Calculated properties

r2SCAN on HSE06 geometries run on alpha-quartz SiO₂, N-As pair (N_O–As_Si), charge -1, spin 1/2, about C1 symmetry, nucleus: O with 2 Si at 1.60 to 1.61 Å, 4.4 Å from the atom with the most spin (remark: this charge is never the stable one) finished: ¹⁷O quadrupolar coupling constant CQ = -5.10 MHz, site spin magnetisation (Voronoi-cell integration) = 0.007 electrons
r²SCAN run on low-density amorphous InGaZnO₄ (5.24 g/cm³), O atom (bonded to 1 In and 3 Zn; to 2 In and 2 Zn without the defect; 3.87 Å from the defect) at an O vacancy (charge 0; the missing O was bonded to 1 In, 1 Ga and 1 Zn; nearest metals Ga at 1.4 Å, Zn at 1.8 Å, In at 2.2 Å, Zn at 3.0 Å and In at 3.5 Å) (remark: not checked against measurements; a learned potential made the glass; with the core hole its sign may differ) finished: O 1s binding energy shift in the initial-state approximation, relative to the O mean in the pristine film = -0.33 eV, initial-state ΔBE(O 1s) vs. the same atom without the defect = -0.21 eV
r²SCAN run on Al₃Ti (I4/mmm, #139), Zr substituting for Al (Zr_Al), lowest-energy inequivalent site finished: partial charge on zirconium from Bader analysis = 0.57 e, Zr site moment, m(Zr) = 0.0 Bohr magnetons, V_rel = 9.1 Å³, nearest Zr–Ti separation = 2.82 Å, nearest Zr–Al separation = 2.90 Å
ωB97M-V/SMD//B3LYP-D4 with no outer waters run on aqueous [VOF₂(OH)(H₂O)₂] complex, distorted octahedron, spin multiplicity 1 finished: ε_HOMO = -11.881 eV, energy of the lowest unoccupied molecular orbital (which may be diffuse) = -0.854 eV, implicit solvation energy = -108.7 kJ mol⁻¹, dipole moment = 10.64 D
optB88-vdW//rev-vdW-DF2 run on splitting of surface-bound Ta(CH₃O)₂ into surface-bound Ta(CH₃O) and CH₃O on the nitrogen-terminated (10-11) face of the epsilon phase of TaN (remark: this method puts whole depositions too far uphill) finished: ΔE of reaction with adsorbates at infinite separation = -0.05 eV
B2GP-PLYP-D3(BJ)//ωB97X-D3(BJ) run on gas-phase ion-pair formation e⁻ + Ta(iPr)F4 → Ta(iPr)F3⁺ (rearranged) + F⁻ + e⁻ (remark: not checked against measurements) finished: thermochemical onset at 0 K = 9.38 eV
scalar-relativistic r2SCAN run on neutral He atom interacting with a neutral Ta atom in vacuum, lowest-energy state found, μ > 0 for Ta(δ+) polarity finished: dipole moment at a separation of 2.4 Å = -1.05 D, dipole moment at a separation of 2.6 Å = -0.83 D, dipole moment at a separation of 2.8 Å = -0.64 D, dipole moment at a separation of 3 Å = -0.48 D, dipole moment at a separation of 3.25 Å = -0.33 D
HSE run on a-Ga₂O₃:O_i, where at net charge 0 the defect is a peroxide dumbbell, its two O ends bound to Ga at 1.89/2.02 Å and 1.88/2.05 Å respectively (remark: a learned potential made the glass; not checked against measurements, and a related check on crystals missed; a single hole may be bound too weakly; one site in one model) finished: charge-state transition level (0/−1) under the CBM = 1.16 eV, charge-state transition level (−1/−2) under the CBM = 2.27 eV, charge-state transition level (0/−1) referenced to the VBM = 2.27 eV, charge-state transition level (−1/−2) referenced to the VBM = 1.16 eV
r2SCAN + dilute-defect thermodynamics with r2SCAN vibrations run on AlRe₂ (I4/mmm, #139), native Al interstitial (Alᵢ), Al interstitial sharing a Re site with the Re atom, Al-Re axis ≈ ⟨01-1⟩ (remark: not checked against measurements) finished: log10 of the equilibrium defect site fraction (per lattice site) at 400 °C, on-stoichiometry = -53.6, log10 of the equilibrium defect concentration per lattice site at 400 °C with 0.2 at.% excess Al = -48.8, log10 of the equilibrium defect concentration per lattice site at 400 °C with 0.2 at.% excess Re = -58.4
binary-encounter-Bethe (BEB) theory on Hartree-Fock orbitals with an ωB97M-V threshold run on gaseous OsOCl2, name: dichlorooxoosmium (remark: not checked against measurements; Hartree-Fock's electronic state may differ from DFT's) finished: total EI cross section (10 eV) = 0.0764 Å², total EI cross section (12 eV) = 0.366 Å², total EI cross section (15 eV) = 1.25 Å², total EI cross section (20 eV) = 3.81 Å², total EI cross section (30 eV) = 7.57 Å², total EI cross section (50 eV) = 10.8 Å²
r2SCAN-D4//ωB97X-D3(BJ) run on the gas-phase protolysis SiH3CH3 + HCl → SiH3Cl + CH4 (remark: the same calculation in ωB97M-V missed its lab check on activation energies) finished: activation enthalpy ΔH‡ at 298 K for the singlet pathway from isolated reactants = 148.4 kJ mol⁻¹
r²SCAN run on Cl substituting for Cu at the metastable form of the Σ5 (310)[001] symmetric tilt grain boundary in θ-CuAl2, substituting on the most open Cu site, one solute atom per 0.91 nm² (remark: not checked against measurements; a lower structure may exist; the solute relaxes over 1 Å off that site) finished: E_seg relative to a substitutional site in bulk CuAl₂ (negative if bound) = -1.83 eV
B2GP-PLYP-D3(BJ)//ωB97X-D3(BJ) run on dissociative electron attachment to gas-phase IrF₂(NH₂) yielding IrF(NH₂)⁻ + F (remark: not checked against measurements) finished: thermochemical onset at 0 K = 1.90 eV
r2SCAN-D4//PBE0-D3(BJ) run on the gas-phase reaction Ti(OMe)4(thf) → Ti(OMe)4 + THF, thf: tetrahydrofuran (remark: not checked against measurements) finished: enthalpy of bond dissociation at 298 K = 42.2 kJ mol⁻¹
transition-state theory on rev-vdW-DF2 on r2SCAN+rVV10 geometries run on O₂/h-BN (single molecule, free-standing monolayer, vacancy of one N and its three neighbours, 6 rim atoms replaced by O) (remark: not checked against measurements; rough, by a factor of ten or more; no tunnelling) finished: base-10 logarithm of the membrane-crossing rate per opening in s⁻¹ from the gas phase at 1 bar and 25 °C = -5.4, base-10 logarithm of the membrane-crossing rate per opening in s⁻¹ from the gas phase at 1 bar and 400 °C = 0.3
GGA-PBEsol run on otherwise clean Si(001)-2×1, band of the Ge-Cl stretch of Cl bonded to Ge (one mode per cell) at the reacting site before the step Cl* + H* → HCl(g) (at neighbouring atoms of two dimers in one row (Ge-Cl and Ge-H)), 2.4 nm² cell finished: ⟨d⟩ of the stretching bonds = 2.203 Å
PBE0-D3(BJ)//ωB97X-D3(BJ) run on gaseous WClBr, name: bromochlorotungsten (remark: a ground state's spin is unsure) finished: electronic energy of the S = 1 state relative to the S = 2 state = 0.52 eV
ωB97M-V//ωB97X-D3(BJ) (ωB97X-V for some structures) run on oxidative addition (OA) reaction between gaseous Ru(dmbd)(CO)₂ and NH₃ that produces gaseous RuH(dmbd)(NH₂)(CO)₂, dmbd: 2,3-dimethylbutadiene (remark: this method missed its lab check on transition metals' reaction enthalpies; a species has a lower, rearranged form) finished: enthalpy of reaction at 298 K = 35.1 kJ mol⁻¹, reaction Gibbs energy ΔrG at 100 °C and 1 bar = 90.1 kJ mol⁻¹, reaction Gibbs energy ΔrG at 200 °C and 1 bar = 104.7 kJ mol⁻¹, reaction Gibbs energy ΔrG at 300 °C and 1 bar = 119.1 kJ mol⁻¹, reaction Gibbs energy ΔrG at 400 °C and 1 bar = 133.2 kJ mol⁻¹
r2SCAN+rVV10 run on CoCl₂ (bulk) (R-3m), etch reaction CoCl2(s) + Hhfac(g) → CoCl(hfac)(g) + HCl(g) finished: overall reaction energy per atom removed = 1.93 eV
binary-encounter-Bethe (BEB) theory on Hartree-Fock orbitals with an ωB97M-V threshold run on gaseous GeOCl2, name: dichlorooxogermanium (remark: not checked against measurements) finished: electron ionization (EI) cross-section peak energy = 77 eV
CCSD(T)//ωB97X-D3(BJ) run on gas-phase electron-impact dissociative ionization C₂F₅I + e⁻ → CF₃⁺ + CF₂I + 2e⁻, parent molecule: pentafluoroiodoethane finished: thermochemical onset at 0 K = 12.94 eV
r2SCAN with semicore states run on amorphous multicomponent oxide with In, Ga and Zn cations in a mole ratio of 5:1:6, In atom (bonded to 5 O at 2.03 to 2.32 Å), pristine structure from quench run 2 (remark: such values missed their lab check, which had only other elements; a learned potential made the glass) finished: ¹¹⁵In C_Q = -263 MHz
PBEsol ΔSCF on r2SCAN+rVV10 geometries run on Ru(0001), with a quarter layer of O in hcp hollows (2×2), C atom (bonded to 3 H and S) of intact adsorbed MeSH, coverage 0.99 per nm² (remark: not checked against measurements) finished: core-level C 1s binding-energy shift (relative to C bonded to 3 H and S in gaseous MeSH, after adding the adsorbate-free surface's work function) = -1.55 eV
scalar-relativistic r2SCAN run on an isolated pair of neutral Zn and Os atoms, lowest electronic state found, the interaction energy over the bare nuclei's repulsion (remark: not checked against measurements) finished: Coulomb screening function at an internuclear distance of 0.8 Å = 0.0109, Coulomb screening function at an internuclear distance of 0.9 Å = 0.00731
PBEsol on HSE06 geometries run on monoclinic HfO₂, Au substituting for Hf (Au_Hf), q = +2, S = 1/2, approximately C1 symmetry finished: combined contribution of all gold atoms to the net spin magnetisation = 0.00 electrons, combined contribution of all hafnium atoms to the net spin magnetisation = -0.03 electrons, combined contribution of all oxygen atoms to the net spin magnetisation = 1.03 electrons
r2SCAN+rVV10 run on one Pd atom on a substrate-free 1T-TiS₂ single layer with an isolated S vacancy in the upper atomic plane of S (remark: not checked against measurements; assumes that the spin changes freely) finished: top-to-bottom penetration barrier (Eb) from the as-landed adsorbed state = 1.10 eV, penetration barrier from below, relative to the landing site = 1.05 eV
PBEsol on HSE06 geometries run on 4H-SiC (P63mc), interstitial Ti, 4H polytype, charge +2, spin 1, about C3v symmetry, nucleus: Si with 4 C at 1.84 to 1.97 Å and 1 Ti at 2.52 Å, 2.52 Å from the atom with the most spin, mean of 3 alike finished: site spin magnetisation (Voronoi-cell integration) = 0.034 electrons
transition-state theory on rev-vdW-DF2//r2SCAN+rVV10 run on amorphous Si3N4 with 4.3 NH2 and 4.3 NH per nm², reaction [C2H3O2]* + Ru(PhEt)(Et-chd) → [C2H3O2]Ru(PhEt)* + Et-chd (Ru(PhEt)(Et-chd) = (1-ethyl-1,4-cyclohexadiene)(ethylbenzene)ruthenium) at a full inhibitor layer of acetic acid (bound by AcOH + NH2* → C2H3O2* + NH3; 4.3 per nm²), 1.16 nm² cell, gas at 10 Pa (remark: not checked against measurements; from a constrained structure, not a true saddle; its edge-sharing tetrahedra may be unusually reactive; one patch of a glass that a learned potential made; the products lie above the transition state; the slab has a lower form; with estimated vibrations) finished: log10 of the probability of reaction per gas-surface collision at 250 °C = -21.3
r2SCAN+rVV10 run on S substituting for Al at the coincidence interface of Al3Sc(111) with two sheets of graphene, substituting on the most open Al site, one solute atom per 0.87 nm², matched at 3:16 surface cells, rotated by 30°, graphene strained by 1.8% and 1.8% (remark: not checked against measurements; an idealized interface, with no sites tried inside the graphene) finished: E_seg relative to a substitutional site in bulk Al₃Sc (negative if bound) = -1.83 eV
HSE run on wurtzite Ga0.75Sc0.25N with In on 2.08% of the cation sites, stress-free, one quasi-random Ga35Sc12InN48 cell, single domain (remark: the same calculation in r2SCAN+rVV10 missed its lab check) finished: piezoelectric strain coefficient d33 = 8.2 pm/V, piezoelectric strain coefficient d31 = -3.3 pm/V, piezoelectric strain coefficient d15 = -3.2 pm/V, clamped-film piezoelectric coefficient d33,f along c = 5.31 pm/V
transition-state theory with Eckart tunneling on ωB97M-V//ωB97X-D3(BJ) run on bimolecular gas-phase exchange Zn(CH₃)₂ + Si₂H₆ → ZnH(CH₃) + CH₃SiH₂SiH₃ (remark: not checked against measurements) finished: high-pressure-limit log₁₀(reaction efficiency per collision) at 100 °C = -24.8, high-pressure-limit log₁₀(reaction efficiency per collision) at 200 °C = -20.5, high-pressure-limit log₁₀(reaction efficiency per collision) at 300 °C = -17.8, high-pressure-limit log₁₀(reaction efficiency per collision) at 400 °C = -15.8
HSE run on wurtzite GaN with Be on 18.8% of the cation sites and compensating vacancies on 6.25% of the N sites, stress-free, one quasi-random Ga39Be9N45 cell (remark: the same calculation in r2SCAN+rVV10 missed its lab check) finished: ε∞,⊥ = 4.88, high-frequency dielectric constant parallel to the c axis = 5.00